Crystal & Theory & Relaxation volume of the defect pair [Å^3] \\
\hline
Al PKA in InSb (ε = −2%) & PBEsol & -22.7 \\
Hg PKA in InAs (ε = −2%) & PBEsol & -19.4 \\
knock-on displacement of germanium in SiC & PBEsol & 13.0 \\
Tl PKA in InAs (ε = −2%) & PBEsol & -19.1 \\